First-principles data

Within RPBE on rescaled rev-vdW-DF2 geometries, the ferromagnetic Co(0001) surface with one top-plane Co atom replaced by Zr (remark: the same calculation in rev-vdW-DF2 missed its lab check on pure metals) is found to have a substitution energy (Zr taken from solid Zr, Co returned to ferromagnetic solid Co) of -0.58 eV and a segregation energy (from the like site 4.0 Å deep, negative if this site is favored) of -0.92 eV.

Within PBEsol on HSE06 geometries, a tantalum substitutional on hafnium next to a nitrogen substitutional on oxygen in monoclinic HfO<sub>2</sub> (charge +1, spin 1/2, on the O site with 3 Hf at a mean 2.08 Å, about C1 symmetry, nucleus: Hf with 6 O at 2.03 to 2.24 Å and 1 N at 2.22 Å, 2.22 Å from the atom with the most spin) (remark: hardly checked against measurements for such a metal; this charge is never the stable one; the isotropic part lacks core polarization) is found to have an isotropic ¹⁷⁷Hf hyperfine coupling a of -13.6 MHz and an axial ¹⁷⁷Hf hyperfine coupling b (A∥ = a + 2b) of -0.43 MHz.